Computed values

Calculations on a Cu atom occupying a Ni lattice site (next to 3 Sb) in La2Ni2SbP (space group #187) (on 1 of 8 sublattice sites) with TASK yield a N(E) within ~0.4 eV of EF of 0.484 states/eV per atom.
Calculations on neutral N in an interstitial position in Sc8SnSb5 (space group #82) (28-atom supercell) with optPBE-vdW yield a N(E) within ~0.4 eV of EF of 0.851 states/eV per atom.
Calculations on L12 Pt3Ag (space group #221) with AM05 yield a N(E) within ~0.4 eV of EF of 0.904 states/eV per atom.
With r²SCAN, we obtain for HfRuNiZn (space group Pmmm) a N(E) within ~0.4 eV of EF of 0.249 states/eV per atom.
With GGA-PBEsol, we obtain for NiAg3In6 (space group #156) a N(E) within ~0.4 eV of EF of 0.357 states/eV per atom.
Calculations on a neutral vacant Sc site in Sc2FeAu (space group #123) (32-atom supercell) with rev-vdW-DF2 yield a N(E) within ~0.4 eV of EF of 0.686 states/eV per atom.
With r²SCAN+SOC, we obtain for neutral interstitial As in Ca8As5Se (space group #82) (28-atom supercell) a N(E) within ~0.4 eV of EF of 0.225 states/eV per atom.
With r²SCAN, we obtain for CuRu11Ir15Co9 (space group #157) a N(E) within ~0.4 eV of EF of 0.963 states/eV per atom, a spin polarization near the Fermi level of -1.61 % and a largest on-site spin moment of 1.960 μ_B.
With HSE, we obtain for Ti2PtPd (space group Cmmm) a N(E) within ~0.4 eV of EF of 0.831 states/eV per atom.
Calculations on a Pb atom occupying an Al lattice site in RhCuAl2 (space group #225) (on 1 of 16 sublattice sites) with DFT-LDA yield a N(E) within ~0.4 eV of EF of 0.365 states/eV per atom.
With HSE, we obtain for Ag10Au2AlSn3 (space group #25) (widely separated impurity pair) (remark: doubtful) a N(E) within ~0.4 eV of EF of 0.232 states/eV per atom.
With GGA-PBEsol, we obtain for SrPd2Ga (space group #59) a N(E) within ~0.4 eV of EF of 0.354 states/eV per atom.
With rev-vdW-DF2, we obtain for Ta2CrS6 (space group P-31m) a N(E) within ~0.4 eV of EF of 0.335 states/eV per atom, a spin polarization near the Fermi level of -37.77 %, a largest on-site spin moment of 2.249 μ_B and a mixing energy relative to TaS2 and CrS2 in the P-3m1 structure of -46.34 meV/atom.
Calculations on NbRhSi (space group #62) with optB88-vdW yield a N(E) within ~0.4 eV of EF of 0.441 states/eV per atom.
With HSE, we obtain for Co7P4 (space group #187) a N(E) within ~0.4 eV of EF of 0.203 states/eV per atom, a spin polarization near the Fermi level of 9.98 % and a largest on-site spin moment of 1.517 μ_B.
With GGA-PBEsol, we obtain for Sr2Cu3InGe4 (space group P-4m2) a N(E) within ~0.4 eV of EF of 0.312 states/eV per atom.